Compound & Case & Method & Remark & E$_{seg}$ relative to a substitutional site in bulk HfO$_{2}$ (negative if bound) [eV] \\
\hline
monoclinic HfO$_{2}$ ($\bar{1}$11) twin boundary, Al on Hf site & substituting on the most open Hf site, charge -1, one solute atom per 1.32 nm² & r2SCAN meta-GGA & not checked against measurements; no finite-size charge correction; the two grains differ in potential & -0.55 \\